Computed values

HfO₂ on (001)-oriented Si, O atom (bonded to 2 Hf at 1.97 Å with an angle of 148°; 1.0 Å from the defect's centre; 2.6 Å into the amorphous HfO2 from the interface) at an O vacancy (charge +2; 2.7 Å into the amorphous HfO2 from the interface) in a stack by r2SCAN ΔSCF on HSE06 geometries (remark: atoms' shifts narrowly missed their lab check; one small model of the interface; includes a wider rearrangement of the stack; atoms move off their sites) -> O 1s chemical shift relative to the same atom in the absence of the defect 0.50 eV
beta-gallium sesquioxide (C2/m, No. 12), complex of a H interstitial defect and N incorporated on the O sublattice (Hᵢ–N_{O}), on the O site with 3 Ga neighbours at a mean 1.91 Å, net spin 1 μB at charge +3 and 0 μB at charge +2, in a metastable form at charge +2 by DD-r2SCAN (remark: the pair isn't bound at some charges) -> generalised configuration coordinate offset ΔQ between the +3 and +2 charge states 4.10 amu^½ Å, largest single-atom relaxation between charge states +3 and +2 0.42 angstrom
otherwise H-passivated Si(001)-(2×1) surface, band of the symmetric Ge-H stretch of GeH2 bonded to two Ge (one mode per cell) at the reacting site after the step Ge2H6(g) → Ge2H5* + H* (at the two atoms of one dimer (bare Ge and bare Ge)), 2.4 nm² cell by PBEsol (remark: not checked against measurements; the product may have lower forms) -> IR intensity per cell with the field normal to the surface 15 km/mol
amorphous Ta₂O₅ surface at a coverage of 4.7 OH per nm², C atom (in C2H5Al; bonded to 2 H, C and Al) of the adsorbed product of the step O-H* + O-AlEt2* → (O)2AlEt* + C2H6 (earlier: AlEt3 monomer binds at O-H and loses Et as C2H6), coverage 0.79 per nm² by PBEsol ΔSCF on r2SCAN+rVV10 geometries (remark: its lab check passed, but had no case like this; one small patch, and a learned potential made the glass; the surface is metastable, as it has a lower form; the product may have lower forms) -> EB(C 1s) (adsorbate-free surface E_vac = 0, calibrated to one experimental line) 288.28 eV
α-cristobalite SiO2(101) with 4.9 single silanols per nm², band of the O-H stretch of OH bonded to Al (one mode per cell) at the reacting site after the step Al-O-H* + HfCl4 → Al-O-HfCl3* + HCl (earlier: AlMe3 monomer binds at O-H and loses Me as CH4, then H2O replaces the grafted group's Me with OH, releasing CH4 (twice)), 1.6 nm² cell by PBEsol (remark: the product may have lower forms) -> average length of the stretching bonds 0.967 angstrom
aqueous cleavage of the Si-Si bond of Si(OH)-Si at a corner of a ten-atom cage cut from silicon and capped with H, as on a (111) face (a cluster model of silicon) by F⁻ with NH4⁺, 3 further explicit waters, etchant at 1 mol/L, its parts already together, associative path by PBE0-D3(BJ)/SMD//B3LYP-D4 (remark: this method missed its lab check) -> free energy of activation ΔG_act (25 °C, max. rise from reactants or any prior minimum) 69.4 kJ mol⁻¹, decadic logarithm of the Eyring–Polanyi rate per bond in s⁻¹ at 25 °C with the pre-formed etchant complex at 1 mol dm⁻³ 0.6
one carbon atom on suspended monolayer 1H-MoS₂ with a single top-side sulfur vacancy by HSE06-D3(BJ) on r2SCAN+rVV10 geometries (remark: r2SCAN+rVV10 missed the one such barrier measured; bonds of the sheet break open; new bonds form within the sheet; partly strain, at r2SCAN+rVV10's lattice constant) -> transition-state energy for permeation relative to the free atom -2.79 eV
hydroxylated anatase TiO₂(001) slab with 4.7 terminally bound OH per nm² of surface, C atom (bonded to H, C and N; 2.3 Å above the adsorbate-free surface's top heavy atom) of intact adsorbed imidazole, coverage 0.78 per nm² by PBEsol ΔSCF on r2SCAN+rVV10 geometries (remark: not checked against measurements; the real surface's full reconstruction is left out) -> core-level C 1s binding-energy shift (relative to C bonded to H, C and N in gaseous imidazole, 1.37 and 1.37 Å from its heavy neighbours) 0.18 eV
an intermediate of the gas-phase reaction Al(CH3CH(CH3)O)(CH3)2 + Si(OH)3(Si(OH)3) → Al(CH3CH(CH3)O)(Si(OH)3)(CH3) + Si(OH)3(CH3), singlet, whose only reacting bonds are the old Si-Si and the new Si-C; second reactant: a molecular model of an oxygen vacancy, which is an Si-Si bond; surface modeled: silica by PBE0-D3(BJ)//ωB97X-D3(BJ) (remark: not checked against measurements) -> enthalpy relative to the separated reactants at 298 K -124.1 kJ mol⁻¹
AB-type thermal ALD of CoSi₂ on Co/Si-terminated CoSi₂(110) (A = Co(iPr-dad)2, B = SiH₃CH₃), doses: 10 Pa for 2 s then 100 Pa for 10 s, with 5 s purges, iPr-dad: 1,4-diisopropyl-1,4-diazabutadiene by a mean-field microkinetic model on optB88-vdW//rev-vdW-DF2 (worse than guessing on published processes) (remark: this model missed its lab check; the model has no sink for the precursor's carbon, so any that stays limits growth; no growth of CoSi2, with solid C favoured; that may be false, as this functional puts deposition too far uphill) -> net areal density of Co atoms added per cycle at 100 °C 0.00 atoms/nm², net areal density of Si atoms added per cycle at 100 °C 0.00 atoms/nm², net areal density of Co atoms added per cycle at 200 °C 0.00 atoms/nm², net areal density of Si atoms added per cycle at 200 °C 0.00 atoms/nm², net areal density of Co atoms added per cycle at 300 °C 0.00 atoms/nm², net areal density of Si atoms added per cycle at 300 °C 0.00 atoms/nm²
amorphous Ga-Zn oxide (Ga:Zn = 2:1), O atom (bonded to 2 Ga and 1 Zn; 1.71 Å from the defect) at interstitial H (charge -1; as a hydroxyl; nearest metals Ga at 2.5 Å, Zn at 2.5 Å, Zn at 2.5 Å, Zn at 2.6 Å and Ga at 2.7 Å) by r²SCAN (remark: not checked against measurements; a learned potential made the glass; metals trap two of the electrons; includes a lasting rearrangement of the glass; without the cell's charged background, about 0.2 eV higher per unit of positive charge; with the core hole its sign may differ) -> initial-state oxygen 1s core-electron binding energy minus its mean value in the film without defects 0.00 eV, initial-state O 1s core-level binding energy shift relative to the same atom in the defect-free structure 0.35 eV
decomposition of surface-bound N₂O to surface-bound NO and N on Ru(0001) with 5.9 coadsorbed Cl atoms per nm², 1.02 nm² cell by rev-vdW-DF2 (remark: not checked against measurements) -> reaction energy E_rxn, non-interacting separate adsorbates -1.93 eV
amorphous In-Ga-Zn oxide (In:Ga:Zn = 3:2:1), O atom (neighbours Ga at 1.84 Å (which has 4 O), In at 2.04 Å (6 O), In at 2.28 Å (6 O)), defect-free, quenched sample 1, 1 eV broadening, energy scale calibrated to ZnO's measured peak by LAK with a full core hole on r2SCAN geometries (remark: not checked against measurements; a learned potential made the glass) -> oxygen K-edge photoabsorption cross section at peak 1 of 2 0.92 Mb, O K-edge absorption cross section at the 2nd of 2 peaks 0.86 Mb
barrier-top configuration for B diffusion into stepped Rh(211), 1.4 B atoms/nm², between its most stable site up to 2.15 Å deep and that 2.15 to 4.3 Å deep by rev-vdW-DF2 -> height h of B above the top atoms of the bare surface -3.21 angstrom, minimum B–Rh interatomic distance 1.88 angstrom, Bader charge on B 0.65 e
SiF₂N(CH₃)₂ adsorbed on the Si-terminated HfSi(210) surface (b < c < a) by rev-vdW-DF2 -> closest N(ads)–Hf(surf) contact 2.39 angstrom, closest Si(ads)–Hf(surf) contact 2.64 angstrom, closest F(ads)–Hf(surf) contact 2.46 angstrom, C–N bond distance in the adsorbate 1.49 angstrom, N–Si bond distance in the adsorbate 1.87 angstrom, longest silicon-fluorine bond length in the adsorbate 1.73 angstrom
zincblende Si₀.₅Ge₀.₅ (F4̄3m, No. 216), Ni incorporated on the Si sublattice (Ni_{Si}), an ordered alloy, charge +1, spin 1/2, about C3v symmetry, nucleus: Si with 4 Ge at 2.40 Å, 7.84 Å from the atom with the most spin, mean of 3 alike by r2SCAN on HSE06 geometries (remark: sensitive to the k-mesh) -> Voronoi atomic spin population ρ 0.010 electrons